Calculated properties

RPBE//r²SCAN+rVV10 gives the etch step *WOCl2 + *Cl → WOCl3(g) (the W is an adatom, and takes Cl from the terrace) on W(110) with 3.5×10¹⁴ Cl/cm² on its terrace (1.13 nm² cell) (remark: not checked against measurements; the open-shell product is less sure; the product is barely a minimum) an E_des of the gaseous product of 2.85 eV. scalar-relativistic r²SCAN gives the Cl + K system (two neutral atoms in free space) (lowest electronic state found) an E_HOMO at R = 0.45 Å of -2.02 eV, an E_HOMO at R = 0.5 Å of -2.49 eV, an E_HOMO at R = 0.6 Å of -3.55 eV, an E_HOMO at R = 0.7 Å of -3.84 eV, an E_HOMO at R = 0.8 Å of -3.62 eV and an E_HOMO at R = 0.9 Å of -2.02 eV. DD-PBE0 predicts that an O vacancy holding one H in amorphous InGaZnO4 of low density (4.75 g/cm³) (remark: a learned potential made the glass; not checked against measurements; leaves out levels buried in the valence band; some of its traps are shallow in r2SCAN, and may ionise in a larger cell) has a standard deviation among sites of the filled Kohn-Sham defect level, charge state -1 of 0.47 eV. r²SCAN ΔSCF on r²SCAN+rVV10 geometries gives a C atom (bonded to O and Ru of the surface) of reacted CF (split into CO (with O from the slab, on Ru) and F (on Ru)) on Ru(0001) surface with a 1/4 ML p(2×2) oxygen adlayer in hcp hollow sites (coverage 0.99 per nm²) (remark: not checked against measurements; other products may be lower) a shift in C 1s core ionisation energy (binding energy plus adsorbate-free surface work function) relative to carbon attached to 4 H in CH4 gas of -0.04 eV, a carbon 1s chemical shift (initial-state part, relative to carbon bonded to 4 H in CH4 vapour, after adding the work function of the surface without adsorbates) of 4.10 eV and a core-hole relaxation component of the carbon 1s binding energy shift relative to C bonded to 4 H in an isolated CH4 molecule, vacuum-aligned by adding the work function of the adsorbate-free slab of -4.14 eV. DD-r²SCAN predicts that Sc on Ga's site next to a vacancy of Ga in wurtzite GaN (P63mc) (net spin 1 μB at charge -2 and 0 μB at charge -3) has a transition level ε(2−/3−) measured from the VBM of 2.46 eV and a transition level ε(2−/3−) measured down from the CBM of 1.23 eV. rev-vdW-DF2 predicts that H2O2 on clean Cu(111) (coverage 1.14 per nm², reacted: split into 2 × OH (on Cu), 1 O-O bond opened) (remark: the same calculation in r2SCAN+rVV10 missed its lab check; other products may be lower) has an energy change on reactive adsorption of the gas-phase molecule (negative if exothermic) of -3.50 eV. ωB97M-V//r²SCAN+rVV10 gives the reaction [C8H18O3P]* + Ru(tmm)(CO)3 → [C8H18O3P]Ru(tmm)(CO)2* + CO (Ru(tmm)(CO)3 = tricarbonyl(trimethylenemethane)ruthenium) at a full inhibitor layer of octylphosphonic acid (bound by OctPO3H2 + OH* → PC8H18O3* + H2O; 0.7 per nm²) on SiOCH model surface of methylated a-SiO2 (2.8 Si-CH3/nm², 1.4 OH/nm²) (1.45 nm² cell) (remark: not checked against measurements; an unconfirmed saddle; one patch of a glass that a learned potential made; the slab may have a lower form) a transition-state energy relative to the separated reactants of 1.16 eV and a reaction barrier from the adsorbed state of 1.86 eV. r2SCAN meta-GGA predicts that Mg on Hf's site in monoclinic HfO2 (P21/c) (charge 0) (remark: such values missed their lab check, which had only other elements; the frozen core may make Hf's shifts 10 to 20% too large) has an initial-state shift in Hf 4f core-electron binding energy (ΔCEBE) from its perfect-crystal value, for a single atom 3.7 Å from the defect center of 0.08 eV and an initial-state shift in Hf 4f core-electron binding energy (ΔCEBE) from its perfect-crystal value, for a single atom 3.8 Å from the defect center of -0.21 eV. LAK on r²SCAN+rVV10 geometries gives 2H-phase WS2 (P63/mmc) with 1.56% As-for-S substitution (dopant concentration 5.7×10²⁰ cm⁻³) (bulk layered crystal, periodic array of neutral dopants, at the undoped r2SCAN+rVV10 lattice, no spin-orbit coupling) (remark: not checked against measurements) an energy of the conduction valley at 0.25 of the way from K to H relative to the band edge (undoped host) of 0.163 eV and a change on doping in the energy of the conduction valley at 0.25 of the way from K to H relative to the band edge of 0.013 eV. r2SCAN meta-GGA gives a single O vacancy in the near-interface region of an amorphous Al2O3/(-201)-oriented β-Ga2O3 structure (0.7 Å into the amorphous Al2O3 from interface 2, at a site bonded to 2 Al + 2 Ga) (remark: one site in one model; shallow levels aren't counted; a lower structure may be missing) a stable charge with the Fermi level at the VBM of β-Ga2O3 of 2 e and a stable charge with the Fermi level at the CBM of β-Ga2O3 of 0.00 e. LDA on r²SCAN+rVV10 geometries gives a slab model of the monoclinic Hf0.5Zr0.5O2 (-101) surface (P21/c, free-standing, 8 cation layers) (Hf and Zr in alternate planes, at +3% biaxial strain, bare) (remark: not checked against measurements) a specific surface energy (mean of both faces, relative to the equally strained crystal) of 1.39 J m-2, a ΔE vs. unstrained bulk m-phase (P21/c) of 518.3 meV per cation, an energy of the equally strained parent crystal relative to the unstrained bulk monoclinic (P21/c) phase of 115.1 meV per cation and an absolute difference in E_vac between the top and bottom surfaces of 0.00 eV. rev-vdW-DF2 gives Mn_S in free-standing monolayer 2H-WS2 a q at EF = E_VBM + Eg/2 of 0.00 e.